formula & method & remark & VBM of the bottom layer relative to the top layer [eV] \\
\hline
monolayer CaFI stacked on monolayer MoO$_{3}$ & r2SCAN+rVV10 with HSE06 band edges & unreliable, as it has next to no gap; this method failed a lab check: barrier for holes & -2.20 \\
monolayer WSeS stacked on monolayer WSSe & r2SCAN+rVV10 with HSE06 band edges & this method failed a lab check: barrier for holes & 0.659 \\
Mo0.25W0.75Se2 on HfSe2 & r2SCAN+rVV10 with HSE06 band edges & this method failed a lab check: barrier for holes & -0.484 \\
monolayer MoSi$_{2}$N$_{4}$ stacked on monolayer In2Se3-tet & r2SCAN+rVV10 with HSE06 band edges & this method failed a lab check: barrier for holes & 0.499 \\
monolayer Bi$_{2}$Te$_{2}$S stacked on monolayer HfS$_{2}$ & r2SCAN+rVV10 with HSE06 band edges & this method failed a lab check: barrier for holes & -1.16 \\
monolayer Mg(OH)$_{2}$ stacked on monolayer GeS & r2SCAN+rVV10 with HSE06 band edges & this method failed a lab check: barrier for holes & 0.300 \\
PbI2 on PtSeS & r2SCAN+rVV10 with HSE06 band edges & this method failed a lab check: barrier for holes & 0.0984 \\
LaOCl on HfNCl & r2SCAN+rVV10 with HSE06 band edges & this method failed a lab check: barrier for holes & 0.580 \\